First-principles data

BiCaCsBr6 (No. 162) | PBEsol (remark: doubtful) | harmonic mean of the directional hole effective masses: 1.630 m_0
Ga2Bi2BaO7 (No. 155), lattice parameters set to BaBi2Al2O7 values | r2SCAN | harmonic mean of the directional hole effective masses: 1.303 m_0
Ca6Bi2O (Fm-3m) | HSE06 | atomic volume: 28 Å³/atom
CH7N7O4 (Pc), +2.4% biaxial strain in the (001) plane | r2SCAN+D3(BJ) | calculated energy gap: 2.8 eV
Ge3SiC2 (No. 1), under 5 GPa | HSE06 | calculated energy gap: 0.0 eV
Bi2AgPd9 (No. 123), under 2 GPa | r2SCAN+SOC | atomic volume: 16 Å³/atom
Mn5Co (P-62m) | PBEsol | enthalpy of formation: -0.1 eV per atom
AuRh2Ge (No. 225), lattice parameters set to Rh2CuGe values | r2SCAN | B0: 383 GPa